TaPt2S3TeSe2 in Cm, no. 8 was studied in HISS (remark: doubtful: it includes the strain energy of another functional's geometry), where its mixing energy relative to TaPt2S3Se3 and TaPt2S3Te3 in the Cm structure equals -37.29 meV per atom.